cubic RhSi2 (Fm-3m, No. 225) was studied in PBEsol, where its compression modulus equals 173 GPa.